Calculated properties

orthorhombic AgBiSBr$_{2}$ [Cmcm], point defect $\mathrm{Vac_{Ag}}^{×}$, 30-atom cell, from the pure elements
functional: r2SCAN+D3(BJ)
formation energy E$_{f}$: 0.73 eV

β-zinc molybdate, point defect $\mathrm{Mn_{Mo}}$, 1 in 4
functional: TM
remark: doubtful: it includes the strain energy of another functional's geometry
ΔE$_{sub}$: 4.30 eV

orthorhombic HfGeSi$_{2}$O$_{8}$ [Cmm2], (100) slab, 9.2 Å film
functional: TM
calculated E$_{g}$ (direct): 1.432 eV

orthorhombic WVO$_{4}$ [Pmn2$_{1}$], (100) slab, 5.6 Å film
functional: GGA-PBEsol
calculated electronic band gap: 0.00 eV

orthorhombic TiIrSi [Pnma], point defect $\mathrm{Sn_{Ir}}$, 1 in 8
functional: HSE06
ΔE$_{sub}$: 3.55 eV

(10-10)-oriented MgCsBr3 surface [P63/mmc], d_slab = 19.6 Å
functional: LAK
ionization potential (IP): 6.15 eV

tetragonal Mg$_{3}$Pt$_{12}$Ge [P4/mmm]
functional: SG4
near-Fermi-level density of states (DOS, window half-width ≈ 0.4 eV): 0.693 states/eV per atom

orthorhombic Ba$_{2}$PbSrO$_{4}$ [Cmmm]
functional: GGA-PBEsol
remark: doubtful
direction-averaged hole mass m$_{h}$ (harmonic mean): 0.937 m₀

monoclinic K$_{2}$AuI$_{5}$ [C2/m]
functional: GGA-PBEsol
remark: doubtful
CBM effective mass: 0.10 m₀

ScGeTaO6 [P42nm], (100) surface, 7.0 Å film
functional: HSE06
calculated electronic band gap: 4.47 eV

tetragonal ordered MnFeCoGa$_{0.5}$Al$_{0.5}$ [P-4m2], point defect $\mathrm{Vac_{Co}}^{×}$, 32-atom cell
functional: PBEsol+DMFT
long-time d-shell moment in the paramagnet (maximum over sites): 2.901 μ_B
maximum equal-time d-shell moment: 3.216 μ_B

tetragonal Ta$_{2}$NbO$_{6}$ [P4$_{2}$/mnm]
functional: MS-B86bl
near-Fermi-level density of states (DOS, window half-width ≈ 0.4 eV): 0.284 states/eV per atom